crystal & case & theory & remark & result \\
\hline
non-crystalline SiO2 layer over a non-crystalline InGaZnO4 underlayer & In atom (bonded to 4 O at 2.03 to 2.49 Å and 1 N at 2.09 Å; bonded to the added N; at the interface) at an O vacancy with added N (charge -1; 0.9 Å into the amorphous InGaZnO4 from the interface) in a stack & HSE06 ΔSCF & atoms' shifts narrowly missed their lab check; one small model of the interface & core-level In 3d binding-energy shift (relative to the same atom without the defect) -0.93 eV \\
hydroxylated monoclinic HfO2(-111), with 2.3 terminal OH and 2.3 bridging OH per nm² & N atom (bonded to 2 C and Si, and to Hf of the surface) of intact adsorbed trimethyl(pyrrolidino)silane, coverage 0.76 per nm² & r2SCAN+rVV10 & - & shortest bond length N-C 1.51 Å; longest bond length N-C 1.52 Å; bond length N-Si 1.83 Å; bond length N-Hf (to the surface) 2.51 Å; height above the adsorbate-free surface's top heavy atom 1.0 Å \\
(101) face of α-cristobalite (SiO2) bearing 4.9 single silanols (≡Si–OH) per square nanometre & reaction O-SiH2(NEt2)* + NH2 → O-SiH(NEt2)* + NH3 (hydrogen abstraction by a radical; following O-H* + SiH2(NEt2)2 → O-SiH2(NEt2)* + HNEt2; the grafted Si is bonded to one O of the surface), 1.63 nm² cell & HSE06-D3(BJ)//r2SCAN+rVV10 with a ωB97M-V cluster correction & not checked against measurements; depends by tenths of an eV on whether the radical is hydrogen-bonded; depends on whether the radical takes a hydrogen bond & activation barrier (from the adsorbed state) 0.25 eV; transition-state energy (relative to the separated reactants) -0.14 eV; reverse barrier (from the adsorbed products) 1.09 eV; overall barrier (largest rise from any state to a later one, desorption included) 0.53 eV \\
bridged organosilica glass (SiCOH) with 25% CH2 and 75% O bridges (simulated as Si32C16O48H32) & reaction Si-C + H2 → Si-H + H-C of one molecule with one Si-C bond, at the bond with the lowest transition state found & r2SCAN on r2SCAN+rVV10 geometries & barely checked against measurements; the glass is a bond-switching model; probably about 0.2 eV too low, to judge by coupled cluster on molecules & activation barrier (from the molecule's lowest state beside the bond) 2.58 eV \\
(110) face of bare tungsten & ordered monolayer of the phosphonic acid C6H7O3P (R-PO(OH)2 → RPO3* + H2, R = phenyl), 3.54 molecules per nm², 1 per cell & rev-vdW-DF2 & not checked against measurements & reaction energy per molecule (from the uncoated surface and the gas, negative if favourable) -3.62 eV; reaction energy per area (from the uncoated surface and the gas, negative if favourable) -12.8 eV/nm²; work function of the uncoated surface 5.11 eV \\
1T''-niobium(IV) telluride & r2SCAN structure, axes b < c < a & r2SCAN + Boltzmann transport with a constant mean free path & this method missed its lab check; without dispersion, so weakly bound layers or chains may lie too far apart; the bands' parts of the mean Hall coefficient nearly cancel, so unequal scattering could change even its sign; so anisotropic that a polycrystal's value can lie far from the mean & ordinary weak-field Hall coefficient at 295 K (negative if electron-like) (averaged over directions) 0.590 ×10⁻¹⁰ m³/C \\
gaseous GeMe3(SiCl3) & name: trimethyl(trichlorosilyl)germane & ωB97M-V//ωB97X-D3(BJ) & - & Si 3p share of the extra electron's orbital in the relaxed anion 36 %; Cl 3p share of the extra electron's orbital in the relaxed anion 33 %; Si 3s share of the extra electron's orbital in the relaxed anion 20 %; root-mean-square radius of the extra electron's orbital in the relaxed anion 2.1 Å \\
clean Si(001)-2×1, with its top layer of Ge & reaction Sn (adatom) + Ge (top layer) → Sn (top layer) + Ge (adatom) (an adatom's exchange into the top layer), 2.36 nm² cell & rev-vdW-DF2//r2SCAN+rVV10 & not checked against measurements & reaction energy 0.42 eV; reaction energy (to the product, at the best site found) 0.19 eV \\